DFT results

At the r2SCAN+rVV10 level, Te (Pm$\bar{3}$m, no. 221) shows an elastic constant (C11) of 102 GPa, an elastic constant (C12) of 35.2 GPa and an elastic constant (C44) of 1.7 GPa.